Computed values

At the DFT-HSE06 level, the Cd_Zr defect in baddeleyite (zirconia) (charge -1, spin 1/2, about C1 symmetry, nucleus: Zr with 7 O at 2.10 to 2.17 Å, 2.1 Å from the atom with the most spin) (remark: this charge is never the stable one; the isotropic part lacks core polarization) shows an axial ⁹¹Zr hyperfine coupling b (A∥ = a + 2b) of -0.43 MHz.